Calculations on indium gallium telluride (InGaTe) (P3m1, #156) (+1% uniaxial strain parallel to [0001]) with PET-OMAD-S (machine-learned potential) yield an E_strained − E_unstrained of 0.249 meV/atom and a tension-positive uniaxial stress of 0.247 GPa.